r2SCAN on HSE06 geometries run on monoclinic zirconium oxide, Se dopant on an O site (Se_{O}), charge -1, spin 1/2, on the O site with 3 Zr at a mean 2.09 Å, about C1 symmetry, nucleus: Zr with 7 O at 2.06 to 2.31 Å, 5.59 Å from the atom with the most spin (remark: hardly checked against measurements for such a metal; much of the isotropic part may be the PAW potential's error; the isotropic part is numerically unsure by about 3 MHz; the orbital term is left out, and may be large; the isotropic part lacks core polarization; in a test radical the isotropic part was over 25% off the all-electron value) finished: isotropic ⁹¹Zr HFCC = -4.23 MHz
HSE06 run on HfZrO4 (hafnium zirconate) [Pc], Ga–N defect pair (Ga_{Hf}–N_{O}), polar orthorhombic phase, Hf and Zr in alternate (001) planes, charge +3, spin 1/2, on the O site with 1 Hf and 2 Zr at a mean 2.11 Å, about C1 symmetry, nucleus: Zr with 7 O at 2.03 to 2.36 Å, 3.31 Å from the atom with the most spin (remark: the isotropic part is numerically unsure by about 3 MHz; the isotropic part lacks core polarization) finished: isotropic ⁹¹Zr HFCC = -12.4 MHz